{"formula": "La4SeS3O4", "sg": "#8", "case": "at 4 GPa", "xc": "PBEsol+D3", "average electron effective mass [mₑ]": 0.50}
{"formula": "Sn2GeS6", "sg": "P-3m1", "xc": "DFT-LDA", "average electron effective mass [mₑ]": 0.46}
{"formula": "Sr2SnI6", "sg": "#166", "xc": "r²SCAN+D3(BJ)", "average electron effective mass [mₑ]": 0.43}
{"formula": "K2NiF4-type Ca2SiO4", "case": "at 4 GPa", "xc": "GLLB-SC", "average electron effective mass [mₑ]": 0.68}
{"formula": "BeHg2SeTe2", "sg": "Imm2", "xc": "r²SCAN", "average electron effective mass [mₑ]": 0.05}
{"formula": "C6H3I3", "sg": "#19", "case": "at 4.5 GPa", "xc": "mTASK", "average electron effective mass [mₑ]": 1.08}
{"formula": "chalcopyrite CuGaTe2", "sg": "#122", "case": "+1% uniaxial strain along [110], other dimensions held", "xc": "HSE", "average electron effective mass [mₑ]": 0.10}
{"formula": "AgNCO", "sg": "R3m", "xc": "GGA-PBEsol", "average electron effective mass [mₑ]": 0.71}
{"formula": "C5H4N2O3Se2", "sg": "#2", "case": "at 2 GPa", "xc": "DFT-LDA", "average electron effective mass [mₑ]": 1.95}
{"formula": "ZrS3", "sg": "Cmcm", "case": "+1% uniaxial strain along [001]", "xc": "DFT-LDA", "average electron effective mass [mₑ]": 0.72}
{"formula": "K2HfPoO6", "sg": "#225", "xc": "HSE", "average electron effective mass [mₑ]": 0.35}
{"formula": "Mg4HgPbSe4Te2", "sg": "Cm", "case": "-1.5% biaxial strain in the (010) plane", "xc": "r²SCAN", "average electron effective mass [mₑ]": 0.26}
{"formula": "Cs4CdSc2Cl12", "sg": "#166", "xc": "r²SCAN", "remark": "doubtful", "average electron effective mass [mₑ]": 2.40}
{"formula": "Ag2HfSO6", "sg": "#225", "xc": "GGA-PBEsol", "average electron effective mass [mₑ]": 0.31}
{"formula": "C4H8N2S2", "sg": "C2/c", "case": "at 6 GPa", "xc": "r²SCAN+D3(BJ)", "average electron effective mass [mₑ]": 1.63}
{"formula": "NaCrHfTe4", "sg": "#8", "xc": "HSE", "remark": "doubtful", "average electron effective mass [mₑ]": 0.45}
{"formula": "Pb2ZrTiO6", "sg": "#123", "xc": "TASK", "remark": "doubtful", "average electron effective mass [mₑ]": 0.87}
{"formula": "CaInBr3", "sg": "#62", "xc": "DFT-LDA", "average electron effective mass [mₑ]": 0.48}
{"formula": "C30H12O4", "sg": "#2", "xc": "rVV10", "remark": "doubtful", "average electron effective mass [mₑ]": 3.01}
{"formula": "MoH3F3", "sg": "#160", "case": "at 12 GPa", "xc": "r²SCAN+D3(BJ)", "average electron effective mass [mₑ]": 2.77}
{"formula": "La4SiGeBr4", "sg": "#10", "case": "+1.2% shear strain between [100] and [010]", "xc": "rev-vdW-DF2", "remark": "doubtful", "average electron effective mass [mₑ]": 0.33}
{"formula": "In2Ga3P4Sb", "sg": "#8", "xc": "GAM", "average electron effective mass [mₑ]": 0.09}
{"formula": "CsCrTeO6", "sg": "#149", "case": "at 5 GPa", "xc": "r²SCAN", "average electron effective mass [mₑ]": 3.18}
{"formula": "Mg2GeO4", "sg": "Fd-3m", "xc": "r²SCAN+D3(BJ)", "average electron effective mass [mₑ]": 0.35}